Calculated properties

half-Heusler MnPtSb / SevenNet-l3i5 (machine-learned potential) / polycrystalline longitudinal sound velocity: 3.655 km/s / isotropic aggregate V_S: 1.442 km/s / elastic Debye temperature θ_D: 178.7 K
K2SbNbO6 [#225] / MACE-MPA-0 (machine-learned potential) / polycrystalline longitudinal sound velocity: 7.723 km/s / isotropic aggregate V_S: 4.698 km/s / elastic Debye temperature θ_D: 655.3 K
Al2PAs [#6] / DFT-PBEsol / polycrystalline longitudinal sound velocity: 6.654 km/s / isotropic aggregate V_S: 3.721 km/s / elastic Debye temperature θ_D: 442.8 K
rock-salt InN [Fm-3m] / DFT-PBEsol / polycrystalline longitudinal sound velocity: 6.123 km/s / isotropic aggregate V_S: 3.510 km/s / elastic Debye temperature θ_D: 499.3 K [measured: InN (P63mc): Debye temperature 660 K (298 K)]
Mg2Si [#225] / DFT-PBEsol / polycrystalline longitudinal sound velocity: 7.656 km/s / isotropic aggregate V_S: 4.780 km/s / elastic Debye temperature θ_D: 567.7 K [measured: Debye temperature 450 K]
Ca2OsGaO6 [Fm-3m] / MACE-MPA-0 (machine-learned potential) (remark: not the ground state) / polycrystalline longitudinal sound velocity: 6.371 km/s / isotropic aggregate V_S: 3.183 km/s / elastic Debye temperature θ_D: 465.0 K
ScPd [Pm-3m] / MACE-MPA-0 (machine-learned potential) / polycrystalline longitudinal sound velocity: 4.564 km/s / isotropic aggregate V_S: 2.195 km/s / elastic Debye temperature θ_D: 279.4 K [measured: Debye temperature 310 K (CsCl type, calorimetric, extrapolated to 0 K)]
cubic SnO2 [#205] / DFT-PBEsol / polycrystalline longitudinal sound velocity: 6.865 km/s / isotropic aggregate V_S: 3.756 km/s / elastic Debye temperature θ_D: 557.8 K [measured: SnO2 (cassiterite, P42/mnm): transverse speed of sound 3.4 km/s; SnO2 (rutile, P42/mnm): longitudinal speed of sound 7.062 km/s (298 K, Hill average from single-crystal constants, ultrasonic pulse), Debye temperature 554.8 K (298 K, from elastic constants, Hill average of measured single-crystal constants)]
MoNiSi [F-43m], on the lattice of NbNiSi / MACE-MPA-0 (machine-learned potential) / polycrystalline longitudinal sound velocity: 5.867 km/s / isotropic aggregate V_S: 2.635 km/s / elastic Debye temperature θ_D: 358.3 K
Pb2FeCoO6 [Fm-3m] / PET-OMat-S (machine-learned potential) / polycrystalline longitudinal sound velocity: 4.663 km/s / isotropic aggregate V_S: 2.469 km/s / elastic Debye temperature θ_D: 361.8 K
ScC [Fm-3m], on the lattice of NbC / PET-MAD-S 1.6 (machine-learned potential) / polycrystalline longitudinal sound velocity: 9.108 km/s / isotropic aggregate V_S: 4.627 km/s / elastic Debye temperature θ_D: 686.1 K
GaP [#216], in the InP lattice / MACE-MPA-0 (machine-learned potential) / polycrystalline longitudinal sound velocity: 4.121 km/s / isotropic aggregate V_S: 2.963 km/s / elastic Debye temperature θ_D: 319.1 K [measured: unstrained GaP (zincblende, F-43m): Debye temperature 445 K]
Ag3Ni [#221] / SevenNet-0 (machine-learned potential) / polycrystalline longitudinal sound velocity: 3.505 km/s / isotropic aggregate V_S: 1.517 km/s / elastic Debye temperature θ_D: 201.6 K
LiPbH3 [#221] / PET-MAD-S 1.6 (machine-learned potential) / polycrystalline longitudinal sound velocity: 3.635 km/s / isotropic aggregate V_S: 2.159 km/s / elastic Debye temperature θ_D: 324.4 K
TiMoHf2 [#225] / PET-OMat-S (machine-learned potential) / polycrystalline longitudinal sound velocity: 3.655 km/s / isotropic aggregate V_S: 1.405 km/s / elastic Debye temperature θ_D: 177.9 K
Ba2ZrNbO6 [#225] / SevenNet-l3i5 (machine-learned potential) / polycrystalline longitudinal sound velocity: 6.377 km/s / isotropic aggregate V_S: 3.423 km/s / elastic Debye temperature θ_D: 462.8 K
Ca6AuSiN2 [Fm-3m] / MACE-MPA-0 (machine-learned potential) / polycrystalline longitudinal sound velocity: 5.290 km/s / isotropic aggregate V_S: 3.086 km/s / elastic Debye temperature θ_D: 360.8 K
CsCl-type SiRu / DFT-PBE / polycrystalline longitudinal sound velocity: 6.830 km/s / isotropic aggregate V_S: 3.535 km/s / elastic Debye temperature θ_D: 505.0 K
vacancy-ordered double perovskite Rb2PdI6 / DFT-r2SCAN / polycrystalline longitudinal sound velocity: 2.003 km/s / isotropic aggregate V_S: 1.058 km/s / elastic Debye temperature θ_D: 102.7 K
rock-salt VC [Fm-3m], at 3 GPa / PET-OMAD-S (machine-learned potential) / polycrystalline longitudinal sound velocity: 9.520 km/s / isotropic aggregate V_S: 5.509 km/s / elastic Debye temperature θ_D: 887.6 K
CsCl-type ScPt / SevenNet-0 (machine-learned potential) / polycrystalline longitudinal sound velocity: 3.610 km/s / isotropic aggregate V_S: 0.873 km/s / elastic Debye temperature θ_D: 113.0 K [measured: Debye temperature 227 K (CsCl type, calorimetric, extrapolated to 0 K)]
cubic KCdF3 / DFT-r2SCAN / polycrystalline longitudinal sound velocity: 4.915 km/s / isotropic aggregate V_S: 2.429 km/s / elastic Debye temperature θ_D: 315.5 K
ScN [#225], in the InN lattice / DFT-PBEsol / polycrystalline longitudinal sound velocity: 8.484 km/s / isotropic aggregate V_S: 5.446 km/s / elastic Debye temperature θ_D: 765.8 K [measured: unstrained ScN (Fm-3m): Debye temperature 721 K]
Al4P3As [#38] / DFT-PBE / polycrystalline longitudinal sound velocity: 7.226 km/s / isotropic aggregate V_S: 4.123 km/s / elastic Debye temperature θ_D: 490.7 K
ZrGe [#225] / PET-MAD-S 1.6 (machine-learned potential) / polycrystalline longitudinal sound velocity: 4.900 km/s / isotropic aggregate V_S: 2.237 km/s / elastic Debye temperature θ_D: 274.8 K
B20 CoSi [#198] / GFN1-xTB (tight binding) / polycrystalline longitudinal sound velocity: 6.818 km/s / isotropic aggregate V_S: 3.426 km/s / elastic Debye temperature θ_D: 506.8 K [measured: Debye temperature 625 K (B20, from elastic constants)]
SnZr3Ge4 [P-43m] / MACE-MPA-0 (machine-learned potential) / polycrystalline longitudinal sound velocity: 3.498 km/s / isotropic aggregate V_S: 0.891 km/s / elastic Debye temperature θ_D: 98.05 K
BaSr3F8 [Pm-3m] / PET-MAD-S 1.6 (machine-learned potential) / polycrystalline longitudinal sound velocity: 5.071 km/s / isotropic aggregate V_S: 2.777 km/s / elastic Debye temperature θ_D: 358.0 K
AuZnAl [#216] / MACE-MPA-0 (machine-learned potential) / polycrystalline longitudinal sound velocity: 3.571 km/s / isotropic aggregate V_S: 1.407 km/s / elastic Debye temperature θ_D: 178.8 K
CdCu3O4 [#221] / PET-OMat-S (machine-learned potential) / polycrystalline longitudinal sound velocity: 5.165 km/s / isotropic aggregate V_S: 1.814 km/s / elastic Debye temperature θ_D: 277.7 K
rocksalt PbSe / GFN1-xTB (tight binding) / polycrystalline longitudinal sound velocity: 4.197 km/s / isotropic aggregate V_S: 2.295 km/s / elastic Debye temperature θ_D: 257.2 K [measured: longitudinal speed of sound 3220 m/s, or 3.22 km/s (NaCl type), transverse speed of sound 1750 m/s, or 1.75 km/s (300 K, ultrasonic pulse-echo), Debye temperature 138 K (200 K, calorimetric)]
rocksalt LiCl / MACE-MPA-0 (machine-learned potential) / polycrystalline longitudinal sound velocity: 5.841 km/s / isotropic aggregate V_S: 3.281 km/s / elastic Debye temperature θ_D: 419.4 K [measured: longitudinal speed of sound 5.256 km/s (rock salt, 295 K, Hill average of measured single-crystal constants, ultrasonic pulse), transverse speed of sound 3.046 km/s (rock salt, 295 K, Hill average of measured single-crystal constants, ultrasonic pulse), Debye temperature 429 K (rocksalt, calorimetric, low-temperature limit)]